When monoclinic Nb₂TeSeS₂ in Pm is calculated with SCAN+rVV10 (remark: doubtful: it includes the strain energy of another functional's geometry), the energy of mixing from NbSeS and NbTeS in the R3m structure is -8.181 meV/atom.